Computed values

α-cristobalite SiO$_{2}$(101) slab with single (Q3) silanols at a coverage of 4.9 nm⁻², C atom (bonded to 3 H and In; one of 2 alike) of intact adsorbed InMe2Cl, coverage 0.61 × 10¹⁴ cm⁻² | PBEsol ΔSCF on r²SCAN+rVV10 geometries (remark: not checked against measurements) | core-level C 1s binding-energy shift (relative to C bonded to 3 H and In in gaseous InMe2Cl): -0.73 eV
Bi in the fcc-Cu Σ9(111)/($\bar{1}$$\bar{1}$5)[1$\bar{1}$0] asymmetric tilt GB, solute coverage of one atom per 1.00 nm² | r²SCAN (remark: this method missed its lab check) | segregation energy at the preferred site with respect to the substitutional position in bulk Cu (negative = exothermic): -1.01 eV
GB diffusion of Pd in the Σ5 (210)[001] symmetric tilt GB of fcc Rh | RPBE (remark: the same calculation in r2SCAN missed its lab check) | excess energy of Pd on a substitutional site over the most favorable Pd configuration there: 0.00 eV | excess energy of the Pd_Rh–V_Rh defect complex over the most favorable Pd state there: 1.07 eV | relative energy of the Pd interstitial or interstitialcy, referenced to the most stable Pd state there: 1.03 eV
V_O near the a-La$_{2}$O$_{3}$/a-HfO$_{2}$ interface, at a depth of 5.2 Å in amorphous HfO$_{2}$ from interface 2, 3-fold coordinated by Hf, E$_{F}$ = E$_{VBM}$ of a-La$_{2}$O$_{3}$, relative to molecular O$_{2}$ | HISS (remark: one site in one model; not converged with the cell's size; not checked against measurements) | formation energy, charge state 0: 6.62 eV